First-principles data

Crystal	Symmetry	Case	Method	Remark	Result
vanadium silicide (V₃Si)	Pm3̄n	random distribution of vanadium vacancies, concentration 8% on the vanadium sublattice, 6.2 per 100 sites overall	LDA on PBEsol geometries	-	Fermi-level DOS per atom 1.1 states/(eV atom)
aqueous cleavage of the Ge-Ge bond of GeH2(GeH3)-GeH3 (a cluster model of germanium) by acid hydrolysis with H3O⁺	-	direct reaction in 1 M etchant without forming an adduct, 3 extra explicit solvent waters	LC-ωPBE-D3(BJ)/SMD//B3LYP-D4	this method missed its lab check; the change with temperature is unreliable; ωB97M-V's barriers for Ge and SiGe are far above those from measured etch rates	log10(k_Eyring/s⁻¹) per bond at 80 °C with 1 mol/L etchant -18.4; log10(k_Eyring/s⁻¹) per bond at 160 °C with 1 mol/L etchant -14.4